Compound  Symmetry  System  Theory  Density of states within about 0.4 eV of the Fermi energy [states/eV per atom]
orthorhombic Ba2CuO3  Immm  hafnium-on-barium substitution, 1 in 10  TM  0.196